DFT results

PBEsol ΔSCF on r2SCAN+rVV10 geometries run on clean NiSi(010) (Pnma setting, b the shortest axis), surface Ni atom (bonded to 4 Si, and to W of the adsorbate; 0.1 Å above the adsorbate-free surface's top heavy atom) beside intact adsorbed W(NtBu)2(NMe2)2, surface coverage 0.44 nm⁻² (remark: its lab check passed, but had no case like this; the thin slab distorts; the surface is metastable, as it has a lower form; partly dissociated, with a bond stretched by over 18%; its calibration, in a metal, may not carry over) finished: Ni 2p3/2 BE (vs. E_F, one-point calibration to experiment) = 853.23 eV